DFT results

N substituting for Si at the Si(001)/SiO₂ interface (rough model), 2D concentration of 0.84×10¹⁴ atoms per cm² by r2SCAN meta-GGA (remark: another sort of site lies lower; the reference site may not be converged; an idealized interface; this method failed its lab check) -> E(impurity at interface) − E(impurity in bulk Si) -1.61 eV
Ga- or In-site B at the In₀.₂₅Ga₀.₇₅As-on-GaAs(001) interface, 2D concentration of 0.78×10¹⁴ atoms per cm² by r2SCAN meta-GGA -> bulk-to-interface segregation energy ΔE_seg (GaAs bulk reference) -0.07 eV, bulk-to-interface segregation energy ΔE_seg (In₀.₂₅Ga₀.₇₅As bulk reference) 0.12 eV, change in band lineup (In₀.₂₅Ga₀.₇₅As minus GaAs) 0.00 eV